{"formula": "sapphire (Al₂O₃)", "case": "nitrogen-carbon pair (N_{O}–C_{Al}), charge -2, atom: C with 1 N at 1.22 Å, part of the defect", "xc": "r2SCAN ΔSCF", "remark": "such values missed their lab check", "initial-state C 1s binding-energy shift with respect to the C_Al defect with charge +1 [eV]": -7.30}
{"formula": "isolated system of one neutral tellurium atom and one neutral xenon atom", "case": "lowest electronic state found, the interaction energy over the bare nuclei's repulsion", "xc": "scalar-relativistic r2SCAN", "remark": "not checked against measurements", "screening function of the repulsive pair potential at 3.75 Å": -4.43e-07}